At the transition-state theory on optB88-vdW//r2SCAN+rVV10 level, the reaction O-H* + RuCp2 → O-Ru(C5H5)* + CpH (RuCp2 = bis(cyclopentadienyl)ruthenium) at a full inhibitor layer of (dimethylamino)trimethylsilane (bound by SiMe3(NMe2) + H* → SiC3H9* + C2H7N; 2.8 per nm²) on non-crystalline SiO2 with 4.1 surface OH groups per square nanometer (1.45 nm² supercell, gas pressure 10 Pa) (remark: not checked against measurements; one patch of a glass that a learned potential made; the slab has a lower form; with estimated vibrations) shows a log10 of the net rate per site in s⁻¹, ignoring competing reactions (150 °C) of -37.7, a log10 of the net rate per site in s⁻¹, ignoring competing reactions (250 °C) of -30.7 and a log10 of the net rate per site in s⁻¹, ignoring competing reactions (350 °C) of -25.9.